{"compound": "Al2 C3 Ti4", "space_group": "R-3m", "method": "r²SCAN", "V/N [Å³ per atom]": 12.5}
{"compound": "Ir2 Mg2 Ni1 Si1", "space_group": "Cmcm", "method": "r²SCAN", "V/N [Å³ per atom]": 14.5}
{"compound": "Cu3 Ir1 O6 Rh2", "space_group": "C2/m", "method": "r²SCAN", "V/N [Å³ per atom]": 11.9}
{"compound": "B2 Ga1 Mo2", "space_group": "Cmmm", "method": "r²SCAN", "V/N [Å³ per atom]": 11.1}